Formula	Space group	Functional	Excess of the least direct gap over the band gap by DD-r2SCANH [eV]
high-pressure clinoenstatite (magnesium metasilicate)	C2/c	DD-r²SCANH	0.14
BaCuCdAlSe4	I-4	DD-r²SCANH with spin-orbit coupling	0.58
O4SbSc	Cmmm	DD-r²SCANH with spin-orbit coupling	0.00
MgAl2O4	Cmmm	DD-r²SCANH	0.08
calcium zirconium borate	R-3	DD-r²SCANH with spin-orbit coupling	0.00
lutetium pyrosilicate	C2/m	DD-r²SCANH with spin-orbit coupling	0.00
aluminium fluoride	P6322	DD-r²SCANH	0.01
bismuth gallium oxide BiGaO3	P63/mmc	DD-r²SCANH with spin-orbit coupling	0.49